Calculations on monoclinic sodium iridium palladium boride Na4Ir5Pd3B8 (space group #3) with r2SCAN meta-GGA yield a mean atomic volume of 14.4 Å³ per atom. With r2SCAN+rVV10, we obtain for Cs5Rb3Eu4Cl16 (space group Pmc21) a mean atomic volume of 36.9 Å³ per atom.